r2SCAN predicts that an In atom (neighbours O at 2.10, 2.14, 2.15, 2.19 and 2.28 Å; nearest metal Zn at 2.96 Å; 5.27 Å from the defect) at an O vacancy holding one H (charge 0; as H on metal; the missing O was bonded to 3 In and 1 Zn; nearest metals Zn at 1.8 Å, In at 2.2 Å, In at 2.4 Å, In at 2.6 Å and Zn at 3.0 Å) in non-crystalline InGaZnO4 (remark: a learned potential made the glass; it may ionize in a larger cell; this form is never the stable one in HSE06) has a l = 0 component of the spin population in the atom's PAW augmentation sphere of 0.003 electrons, a p spin population ρp inside the atom's PAW sphere of 0.001 electrons and a d-orbital spin population in the atom's PAW sphere of 0.000 electrons.